Simulation summary

C₇H₉N in #15, under 3 GPa by rVV10 -> lowest zone-centre optic mode frequency (negative when imaginary) 57.06 1/cm
Cr2SbTe6 in P-31m by SevenNet-l3i5 (machine-learned potential) (remark: doubtful: it relaxed to a cell whose proportions differ from the given one's by over 8%) -> lowest zone-centre optic mode frequency (negative when imaginary) 25.78 1/cm
Au2 Cu1 Pb1 Se4 in #121 by GGA-PBEsol -> lowest zone-centre optic mode frequency (negative when imaginary) 31.92 1/cm
Al4 As4 B1 Sb1 in #160 by MACE-MPA-0 (machine-learned potential) -> lowest zone-centre optic mode frequency (negative when imaginary) 45.25 1/cm